Task: estimate the r²SCAN+U result for Cs2VO(P2O7) (Pnma, orthorhombic).
Answer: single-crystal elastic constant C44 4.5 GPa, single-crystal elastic constant C55 16.5 GPa and single-crystal elastic constant C66 8.9 GPa